Simulation summary

| Compound | Space group | Functional | Result |
|---|---|---|---|
| C₃Si₃Ta₂V₄ | C2/c, monoclinic | r2SCAN | states at Fermi level with spin-orbit coupling 0.54 per eV per atom; cohesive energy with spin-orbit coupling 6.44 eV/atom |
| V3Cr | R-3m | r2SCAN | field gradient Vzz (Cr) -1.20 ×10²¹ V/m²; field gradient's asymmetry (Cr) 0.00; quadrupole coupling size (Cr) 4.35 MHz; highest NQR line (Cr) 2.18 MHz |
| F₄MnV | Cmmm, orthorhombic | r²SCAN with spin–orbit coupling | magnetic anisotropy constant 0.23 MJ/m³; magnetic anisotropy energy 0.055 meV per magnetic atom; magnetic anisotropy field 1.9 T; magnetic hardness parameter 1.77; bound on the energy product 18 kJ/m³; spin magnetisation 0.30 T |
| Co₆Sc₁₂Te | Im-3, cubic | r2SCAN | nearest neighbours (Co–Co) 2.15 Å; nearest neighbours (Sc–Co) 2.41 Å; nearest neighbours (Sc–Te) 3.26 Å |